lithium cadmium germanide Li$_2$CdGe in P6$_3$/mmc, #194, (0001) facet; r2SCAN+D4; surface energy σ 0.49 J/m2
Mn4OsIr2Ga in I4/mmm, (112) surface; r²SCAN; surface energy σ 2.29 J/m2
lithium manganese gallium telluride Li$_4$Mn$_3$Ga$_2$Te$_9$ in C2, #5, (2 0 $\bar{1}$) facet; r²SCAN; surface energy σ 0.27 J/m2
BCa$_{10}$Cr$_6$O$_{26}$ in P$\bar{1}$, #2, (0 1 0) facet; r²SCAN; surface energy σ 0.57 J/m2